According to r2SCAN+U, Na3Cr(BO3)(PO4) (P2_1/m) has a m_h* at 2° from [10−1] of 15 mₑ and a m_h* at 27° from [101] of 38 mₑ.
According to r2SCAN+rVV10, RbLuNiS3 (P21/m) has a m_h* along b of 0.43 mₑ, a m*_h (∥ [101]) of 2.0 mₑ and a m_h* at 3° from [10−1] of 32 mₑ.
According to r2SCAN, Cs2AgPu3O12 (R-3m) has a valence-band hole effective mass within the ab plane of 18 mₑ and a hole effective mass along the c axis of 5.0 mₑ.
According to r2SCAN+rVV10, As2Se3 (P-3m1) has a valence-band hole effective mass within the ab plane of 0.47 mₑ and a hole effective mass along the c axis of 0.47 mₑ.